DFT (LDA) gives perovskite SrTiO3 with 1 Zr for Ti in 4 formula units ((110) film clamped to the lattice of SrRuO3, space group P1, pseudocubic axes a ≤ b) (remark: not checked against measurements; for one orientation of the dopants) an a-axis lattice constant of 3.894 Å, a lattice constant b of 3.911 Å, a c lattice parameter of 3.864 Å, a Vf.u. of 58.84 Å³, a mean octahedron–anion–octahedron bond angle of 164.2 ° and a maximum deviation from 90° of the angles between lattice vectors of 1.1 °.
DFT-r2SCAN gives LuCuSn (P63/mmc) a cell parameter a of 4.450 Å and a c lattice constant of 7.168 Å. Measurements on it find a = 4.457, c = 7.093 Å (CaIn2 type).
DFT-r2SCAN predicts that rock salt AlN with Mg on 16.7% of the cation sites and Zr on 16.7% of the cation sites (stress-free, one quasi-random Al32Mg8Zr8N48 cell) (remark: not checked against measurements) has an a-axis lattice constant of 4.214 Å.
DFT-PBEsol predicts that rock salt-type AlN:In (4.17% of cations) (fully relaxed, single Al46In2N48 SQS) (remark: not checked against measurements) has an a-axis lattice constant of 4.078 Å.